DFT results

| crystal | functional | remark | result |
|---|---|---|---|
| Al diffusion along the Σ5 (001) twist grain boundary in fcc Ir | r²SCAN | this method missed its lab check | sum of migration energy along [310] and any defect formation energy 2.36 eV; sum of migration energy along [-130] and any defect formation energy 2.39 eV; minimum activation energy over directions, referenced to bulk diffusion -1.75 eV; segregation-corrected activation energy difference, Q_gb + E_seg − Q_bulk (easiest direction) -1.94 eV |
| Mg diffusion in bulk Mo | RPBE | the same calculation in r2SCAN missed its lab check | Q_d, including any defect formation 3.87 eV |
| C diffusion along the Σ3 (112)[1-10] symmetric tilt grain boundary in fcc Cu | RPBE | the same calculation in r2SCAN missed its lab check | sum of migration energy along [1-10] and any defect formation energy 0.48 eV; sum of migration energy along [11-1] and any defect formation energy 1.19 eV; minimum activation energy over directions, referenced to bulk diffusion -0.57 eV; segregation-corrected activation energy difference, Q_gb + E_seg − Q_bulk (easiest direction) -0.97 eV |
| GB diffusion of Zn in the Σ5 (310)[001] symmetric tilt GB of fcc Rh | RPBE | the same calculation in r2SCAN missed its lab check; may depend on the cell's width | sum of migration energy along [1-30] and any defect formation energy 1.29 eV; minimum activation energy over directions, referenced to bulk diffusion -1.96 eV; segregation-corrected activation energy difference, Q_gb + E_seg − Q_bulk (easiest direction) -2.10 eV |
| Pt transport along the (10-12)/[1-210] symmetric tilt grain boundary in hexagonal close-packed Ru | r²SCAN | this method missed its lab check | sum of migration energy along [1-210] and any defect formation energy 3.85 eV; sum of migration energy along [10-1-1] and any defect formation energy 4.14 eV; minimum activation energy over directions, referenced to bulk diffusion -1.17 eV; segregation-corrected activation energy difference, Q_gb + E_seg − Q_bulk (easiest direction) -1.36 eV |